According to r2SCAN+rVV10, BaCaMgSbAs (Cmc21) (at 300 K) has a phonon frequency below which 50% of the heat is carried for a grain size of 100 nm of 50 cm⁻¹ and a phonon frequency below which 90% of the heat is carried for a grain size of 100 nm of 118 cm⁻¹.

According to r2SCAN+U, CaLaCoNbO6 (Pc) (at 300 K) has a phonon frequency below which 50% of the heat is carried for a grain size of 100 nm of 61 cm⁻¹ and a phonon frequency below which 90% of the heat is carried for a grain size of 100 nm of 244 cm⁻¹.

At the r2SCAN+U level, FeGaF6 (R-3) (at 300 K) shows a phonon frequency below which 50% of the heat is carried for a grain size of 100 nm of 91 cm⁻¹ and a phonon frequency below which 90% of the heat is carried for a grain size of 100 nm of 280 cm⁻¹.

At the DFT-r2SCAN level, BaSO4 (Pnma) (at 300 K) shows a phonon frequency below which 50% of the heat is carried for a grain size of 100 nm of 47 cm⁻¹ and a phonon frequency below which 90% of the heat is carried for a grain size of 100 nm of 175 cm⁻¹.

According to r2SCAN+rVV10, CaGa2Te4 (Cccm) (at 600 K) has a phonon frequency below which 50% of the heat is carried for a grain size of 100 nm of 38 cm⁻¹ and a phonon frequency below which 90% of the heat is carried for a grain size of 100 nm of 100 cm⁻¹.

At the DFT-r2SCAN level, Ca3Zr2SnN6 (C2/m) (at 600 K) shows a phonon frequency below which 50% of the heat is carried for a grain size of 100 nm of 109 cm⁻¹ and a phonon frequency below which 90% of the heat is carried for a grain size of 100 nm of 302 cm⁻¹.

At the DFT-r2SCAN level, BaCdAs2O7 (P-1) (at 300 K) shows a phonon frequency below which 50% of the heat is carried for a grain size of 100 nm of 45 cm⁻¹ and a phonon frequency below which 90% of the heat is carried for a grain size of 100 nm of 308 cm⁻¹.

According to r2SCAN+U, Nd3FeO6 (Cmc21) (at 600 K) has a phonon frequency below which 50% of the heat is carried for a grain size of 100 nm of 55 cm⁻¹ and a phonon frequency below which 90% of the heat is carried for a grain size of 100 nm of 185 cm⁻¹.

At the r2SCAN+U level, Ca3Mn2Si4O14 (C2/c) (at 600 K) shows a phonon frequency below which 50% of the heat is carried for a grain size of 100 nm of 101 cm⁻¹ and a phonon frequency below which 90% of the heat is carried for a grain size of 100 nm of 532 cm⁻¹.

According to DFT-r2SCAN, RuSi4P4 (P1) (at 300 K) has a phonon frequency below which 50% of the heat is carried for a grain size of 100 nm of 127 cm⁻¹ and a phonon frequency below which 90% of the heat is carried for a grain size of 100 nm of 219 cm⁻¹.

According to r2SCAN+rVV10, InAlAs2 (R3m) (at 600 K) has a phonon frequency below which 50% of the heat is carried for a grain size of 100 nm of 71 cm⁻¹ and a phonon frequency below which 90% of the heat is carried for a grain size of 100 nm of 143 cm⁻¹.

According to DFT-r2SCAN, MgZnO2 (Pna21) (at 600 K) has a phonon frequency below which 50% of the heat is carried for a grain size of 100 nm of 89 cm⁻¹ and a phonon frequency below which 90% of the heat is carried for a grain size of 100 nm of 231 cm⁻¹.

At the r2SCAN+rVV10 level, Al2GeTe (I-42d) (at 300 K) shows a phonon frequency below which 50% of the heat is carried for a grain size of 100 nm of 66 cm⁻¹ and a phonon frequency below which 90% of the heat is carried for a grain size of 100 nm of 114 cm⁻¹.

At the r2SCAN+rVV10 level, Ba2FeS3 (Pnma) (at 300 K) shows a phonon frequency below which 50% of the heat is carried for a grain size of 100 nm of 52 cm⁻¹ and a phonon frequency below which 90% of the heat is carried for a grain size of 100 nm of 111 cm⁻¹.

According to r2SCAN+rVV10, K2NiVS4 (Fddd) (at 300 K) has a phonon frequency below which 50% of the heat is carried for a grain size of 100 nm of 53 cm⁻¹ and a phonon frequency below which 90% of the heat is carried for a grain size of 100 nm of 138 cm⁻¹.

At the r2SCAN+U level, Bi2FeCrO6 (R3) (at 300 K) shows a phonon frequency below which 50% of the heat is carried for a grain size of 100 nm of 55 cm⁻¹ and a phonon frequency below which 90% of the heat is carried for a grain size of 100 nm of 213 cm⁻¹.